First-principles data

| formula | space group | system | method | remark | result |
|---|---|---|---|---|---|
| Sc5BiSe4 | Immm | neutral Sc vacancy (site 3 of 3), 30-atom cell, from the pure elements | HSE06 | doubtful: it includes the strain energy of another functional's geometry | formation energy 0.1 eV |
| HfZr2N | R-3m | (11-20) surface, 9.6 Å film | r2SCAN | - | work function 3.1 eV |
| MnCoTe2 | P-4m2 | sheet, 3 layers | LDA | - | density of states within about 0.2 eV of the Fermi level 0.951 states/eV per atom; spin polarisation near the Fermi level -1.71 % |
| β-selenious anhydride | - | titanium on the selenium site (site 2 of 2), substituted fraction x = 1/8 | r2SCAN+rVV10 | - | mean distance from the doped site to its 3 nearest neighbours 1.828 Å; change in volume per atom 9.040 % |
| cubic ZrIrCoZn | F-43m | (110) face, t$_{film}$ = 4.3 Å | r2SCAN | - | mean distance to the nearest neighbour 2.464 Å; distance between the film's outermost nuclei 2.511 Å; shortest distance between two atoms 2.374 Å |
| orthorhombic Al$_3$N$_2$As | Cmc2$_1$ | - | MACE-MPA-0 (machine-learned potential) | - | formation energy -1.0 eV per atom |
| tetragonal Nb$_6$WPd | I4/mmm | titanium on the niobium site (next to 12 Nb, 1 Pd and 1 W), substituted fraction x = 1/24 | PBEsol | - | density of states within about 0.4 eV of the Fermi level 0.843 states/eV per atom |
| orthorhombic Cr$_3$Co$_5$ | Cmmm | - | LDA | - | magnetic moment 0.0 μB per atom |
| hexagonal YHg$_3$ | P6$_3$/mmc | (10-10) face, t$_{film}$ = 11.3 Å | r2SCAN | - | surface energy 0.8 J/m² |
| hexagonal W$_2$TiMoTe$_8$ | P-6m2 | neutral vacant tellurium site (site 4 of 4), supercell of 36 atoms | r2SCAN+rVV10 | - | mean outward shift of the defect site's first shell of neighbours 0.814 Å; largest shift of a host atom 1.760 Å |
| hexagonal titanium(IV) selenide | P6$_3$/mmc | two-dimensional crystal, 2-layer | TM | - | density of states within about 0.2 eV of the Fermi level 0.346 states/eV per atom |
| rhombohedral BaAgZn$_2$ | R-3m | - | MACE-MPA-0 (machine-learned potential) | - | elastic constant C44 10.78 GPa; Poisson's ratio (Hill average) 0.322; longitudinal speed of sound in a polycrystal 2.991 km/s; transverse speed of sound in a polycrystal 1.534 km/s; elastic Debye temperature 171.2 K |